PBEsol on r2SCAN+rVV10 geometries run on I41/amd TiO2 (anatase) as a freestanding (101) slab 6 cation layers thick, dopants in the second cation layer: 2 Dy for Ti and 1 O vacancy in a bare 2×1 cell of 39 Å² (remark: not checked against measurements) finished: solution energy (taking up bixbyite Dy2O3 and giving off rutile TiO2) = 0.829 eV per Dy, vacuum-level offset of the doped film minus that of the undoped film (dopant-side face relative to the opposite face) = -0.42 eV